Benchmark for Bi4Ti3O12 (Fmm2)

Density: calculated: DFT-PBE 7.49 g/cm³; r²SCAN+rVV10 7.97 g/cm³ | measured: 7850 kg/m³, or 7.85 g/cm³